Calculated properties

## Co$_3$FeNi$_3$Ru (#115), uniaxially strained by +2% along [100]
DFT (PBE) results
magnetization M: 1.3 Bohr magnetons per atom

## La$_2$O$_3$ (#191), starting from the P321 structure
GW (G0W0 from PBE) results
calculated bandgap energy: 2.6 eV
experiment: La2O3 (P-3m1): band gap = 6.0 eV (approximate)

## R8 Si, (0001) in-plane biaxial strain of +0.5%
DFT (PBEsol) results
strain energy: 0.516 meV atom⁻¹
average of the two in-plane principal stresses (tension taken as positive): 0.996 GPa

## BrI$_2$PbRb (#123), at a pressure of 3 GPa
DFT (PBEsol) results
cell volume per atom: 41 Å^3/atom

## AuO$_2$Y (#194)
HSE06@PBE results
calculated bandgap energy: 3.5 eV

## CoO$_7$P$_2$Rb$_2$ (#9)
r2SCAN meta-GGA results
magnetization M: 0.0 Bohr magnetons per atom

## Mg2PI (R3m)
r2SCAN meta-GGA results
calculated minimum direct band gap: 1.693 eV

## LaO$_3$Y (#156), biaxially strained by +4.5% in the (10-10) plane, cell otherwise fixed
HSE06@PBE results
calculated minimum direct band gap: 5.735 eV

## Ge$_2$Te$_5$V$_2$ (#164), P-3m1 atomic arrangement with 43% mixed pairs
r2SCAN+rVV10 results
largest atomic spin magnetic moment: 2.337 Bohr magnetons

## Cd4SnGeSi2N8 (P1), on the lattice of Zn4SnGeSi2N8
PBE+D3 results
m$_e$*: 0.26 m0

## AsIn$_3$P$_2$ (#44)
HSE06@PBE results
calculated minimum direct band gap: 0.932 eV

## Ba2ZrSnO6 (P4/mmm)
DFT (PBEsol) results
modulus of rigidity (Hill average): 96.20 GPa
Hill-averaged Young's modulus: 240.1 GPa
C$_{11}$: 286.9 GPa
C$_{12}$: 107.4 GPa
C$_{13}$: 85.21 GPa

## MoS$_6$Te (#123), at a pressure of 5 GPa
DFT (PBEsol) results
mean density of states in a window of roughly ±0.2 eV centred on E$_F$: 0.613 states/eV per atom

## AsInNi$_2$O$_6$ (#146)
CHGNet 0.3.0 (machine-learned potential) results
wavenumber of the lowest-lying optical phonon at the Brillouin zone centre (negative if imaginary): 107.1 cm⁻¹

## Ga$_4$P$_3$Sb (#160)
GFN1-xTB (tight binding) results
wavenumber of the lowest-lying optical phonon at the Brillouin zone centre (negative if imaginary): 32.72 cm⁻¹

## AlIn$_2$NSb$_2$ (#156), at a pressure of 2 GPa
PET-OMat-S (machine-learned potential) results
cell volume per atom: 26 Å^3/atom